Simulation summary

HSE gives a C atom occupying a N lattice site (next to 1 In, 3 Sc and 2 Y) in orthorhombic In3Sc3Y2N8 (No. 35) (1 out of 16) a calculated gap between filled and empty levels of 1.155 eV, a net spin moment of the cell of 1 μB and a largest spin moment on one atom of 0.582 μB.
GGA-PBEsol gives neutral interstitial Si in orthorhombic CoHfSi (No. 62) (24-atom supercell, referenced to the pure elements) a formation energy of 2.79 eV.
r2SCAN+SOC gives a Ga atom occupying an Al lattice site (site 3 of 3) in orthorhombic Al4AgAu3Sr2 (No. 21) (1 out of 12) (remark: doubtful: it includes the strain energy of another functional's geometry) a substitution energy of -0.04 eV.
MACE-MPA-0 (machine-learned potential) gives a neutral missing H atom in triclinic InHS (No. 2) (24-atom supercell, referenced to the pure elements) (remark: doubtful: it includes the strain energy of another functional's geometry) a formation energy of 2.55 eV.
r2SCAN+D4 gives RbGaSbH (P3m1) (remark: doubtful: it includes the strain energy of another functional's geometry) a formation energy of -0.41 eV/atom.
HSE12 gives a sheet of Sb6S4Te5 (remark: doubtful) an ionization energy of 5.46 eV.
HSE predicts that the monoclinic Ag2Au5Pd2(100) surface (No. 12) (8.5 Å thin film) (remark: doubtful) has a work function of 4.76 eV.
optB88-vdW gives K2PdCd2Cl8 (C2/m) (remark: doubtful: it includes the strain energy of another functional's geometry) a formation energy of -1.42 eV/atom.
GGA-PBEsol predicts that zircon-type yttrium chromate(V) has a density of states within about 0.4 eV of the Fermi level of 0.419 states/eV per atom, a spin polarisation near the Fermi level of 92.87 % and a largest spin moment on one atom of 0.894 μB.
r2SCAN+D3(BJ) gives monoclinic TaSeS (No. 6) a volume of 20.6 Å³/atom.
SCAN+rVV10 predicts that a Sn atom occupying a Ge lattice site in cubic Pd7Ge (No. 225) (1 out of 4) has a density of states within about 0.4 eV of the Fermi level of 1.095 states/eV per atom.
r²SCAN gives the (100) surface of SrPd2InSi (P4/nmm) (4.3 Å film) (remark: doubtful) a work function of 3.33 eV.
GGA-PBEsol gives monoclinic SnAlTiPbO6 (No. 6) (remark: doubtful: the cell and its end members may not have kept one structure) an energy of mixing from PbTi2SnO6 and PbAl2SnO6 in the Amm2 structure of 56.48 meV/atom.
GGA-PBEsol gives a (100)-cut slab of dihafnium silicide (~10 Å thick) a work function of 3.09 eV.
EAM (force field) gives the (010) surface of TiAu9 (C2/m) (6.0 Å film) a surface energy of 1.03 J/m2.
rev-vdW-DF2 predicts that the (110) surface of Sr8RhAu2 (C2/m) (7.6 Å film) (remark: doubtful: it includes the strain energy of another functional's geometry) has a surface energy of 0.50 J/m2.
DFT-LDA gives tetragonal AgNi2Sc (No. 123) a density of states within about 0.4 eV of the Fermi level of 0.434 states/eV per atom.
PET-OMAD-S (machine-learned potential) gives monoclinic Rb2HOBr (No. 11) a volume of 25.5 Å³/atom.
HSE predicts that the (0001) surface of TaRh3 (P63/mmc) (8.8 Å film) has a density of states within about 0.2 eV of the Fermi level of 0.968 states/eV per atom.
HSE predicts that hexagonal AlZn2Sr4Si5 (No. 187) has a density of states within about 0.4 eV of the Fermi level of 0.311 states/eV per atom.
HSE gives a Sn atom occupying a Pb lattice site in monoclinic lead(II) titanate (No. 11) (1 out of 6) a calculated widest gap near the Fermi level of 3.471 eV and a calculated gap between filled and empty levels of 3.471 eV.
GGA-PBEsol gives BeCu2SiSe4 (Amm2) a volume of 19.4 Å³/atom.
MACE-MPA-0+D3(BJ) (machine-learned potential) predicts that tetragonal Lu2Ba3O6 (No. 139) has a bulk modulus of 93 GPa.
GGA-PBEsol gives a Ga atom occupying a Sn lattice site (site 1 of 3) in monoclinic Sn3GeSi6 (No. 8) (1 out of 9) a substitution energy of -0.02 eV.